Crystal & Symmetry & Case & Method & Result & expt. \\
\hline
WO₂F & C2/c, #15 & - & r2SCAN+U and HSE06 & electronic permittivity 7.22; ionic permittivity 16.8; refractive index 2.69; birefringence 1.152; reflectance below the gap 0.209; electronic polarisability 9.53 Å³ per formula unit & - \\
zincblende silver iodide & - & r2SCAN+rVV10 optimized structure & r2SCAN+rVV10 with independent particles and G0W0's gap & electronic permittivity 4.33 & electronic permittivity 4.9 (zincblende) \\